DFT results

(010) Ba2SiTe4 surface (P21/m, #11), terminated by Te over Ba2SiTe2, from the bulk band edges
functional: HSE06 hybrid DFT
electron affinity: 3.67 eV

(010) Ni2BaS4 surface (P21/m, #11), terminated by a half layer of NiS2 over BaNiS2, from the bulk band edges
functional: r2SCAN meta-GGA
electron affinity: 4.24 eV

(100) Ba2OTe surface (P4/nmm, #129), terminated by Ba2OTe over Ba2OTe, from the bulk band edges
functional: r2SCAN+rVV10
electron affinity: 1.83 eV

(10-11) VCu3TeS3 surface (R3m, #160), terminated by a half layer of Cu over 2 S, from the bulk band edges
functional: HSE06 hybrid DFT
electron affinity: 3.20 eV

(001) BaTe2 surface (Pnma, #62), terminated by Te over Ba, from the bulk band edges
functional: HSE06 hybrid DFT
electron affinity: 3.19 eV

(12-1) WLa3O7 surface (P21/m, #11), terminated by a half layer of O over O and O, from the bulk band edges
functional: HSE06 hybrid DFT
electron affinity: 2.21 eV

(001) BiAl2Sb surface (I-42d, #122), terminated by a half layer of Al over BiSb, from the bulk band edges
functional: HSE06 hybrid DFT
electron affinity: 3.70 eV

CsMgH3 (R-3m), (10-11) surface, ending in Cs over H, from the bulk band edges
functional: r2SCAN meta-GGA
electron affinity: 0.88 eV

(121) AlMgBO4 surface (Pnma, #62), terminated by O (out of Mg2BO3) over a half layer of O, 3 O, Mg2BO2 (out of Mg2BO3) and Al4B2O2, from the bulk band edges
functional: HSE06 hybrid DFT
electron affinity: 0.80 eV

anti-Ruddlesden-Popper Ca4Sb2O (I4/mmm), (101) surface, ending in CaO over Ca, from the bulk band edges
functional: HSE06 hybrid DFT
electron affinity: 1.09 eV

(110) Ruddlesden-Popper ZrBa2O4 surface, terminated by a half layer of O over Ba2ZrO2, from the bulk band edges
functional: r2SCAN meta-GGA
electron affinity: 1.81 eV

(010) In4As3P surface (Pmm2, #25), terminated by InP over InAs, from the bulk band edges
functional: HSE06 hybrid DFT
electron affinity: 4.67 eV